Computed values

HSEsol run on beta1-Cu3Al finished: density of states within about 0.4 eV of the Fermi level = 0.222 states/eV per atom
HSE run on Mg2STe (space group I-42d), (110) surface, 10.7 Å film finished: computed smallest direct gap = 3.433 eV
HSE run on TiMo2Al(1 1 0) slab (space group F-43m, No. 216), 6.6 Å thick layer finished: computed band gap = 0.00 eV
r²SCAN run on ZrNiSi2 (space group Cmcm, No. 63), Al_Ni center, 1 of 8 replaced finished: lattice constant a = 3.666 Å, lattice constant b = 16.55 Å, lattice constant c = 3.905 Å, mean distance from the doped site to its 5 nearest neighbours = 2.449 Å, change in volume per atom = 1.952 %
r²SCAN+D3(BJ) run on WMo2ReSe8 (space group Pm), sheet, 2 layers finished: mean distance to the nearest neighbour = 2.514 Å, height between the outermost atoms = 9.777 Å, mean spacing of the layers = 6.461 Å
r²SCAN run on SrWO4 (space group C2/c), K substituting for Sr, 1 in 4 finished: net spin moment of the cell = 1 μB, largest spin moment on one atom = 0.087 μB
HSE run on MgLa2GeO6 (space group R-3) finished: computed widest gap near the Fermi level = 6.200 eV, computed gap between filled and empty levels = 6.200 eV
HSE run on Cs4TeSSe4 (space group Cm, No. 8) finished: mean distance from Cs to its 7 nearest neighbours = 3.751 Å
WC run on TaNb2MoS8 (space group Pmm2, No. 25), neutral V_Nb center (site 1 of 2), 24-atom cell, chemical potentials of the pure elements (remark: doubtful: it includes the strain energy of another functional's geometry) finished: formation energy = 5.91 eV
GGA-PBEsol run on ordered AgTe0.5S0.5(1 0 0) slab (space group Cmc2_1, No. 36), 4.4 Å thick layer finished: electron affinity = 3.83 eV
r²SCAN run on Au2Zn3(0001) slab (space group P-3m1, No. 164), 10.6 Å thick layer (remark: doubtful) finished: density of states within about 0.2 eV of the Fermi level = 0.298 states/eV per atom
r²SCAN run on Pt2Ni8Ga(1 1 0) slab (space group C2/m, No. 12), 3.5 Å thick layer finished: computed band gap = 0.00 eV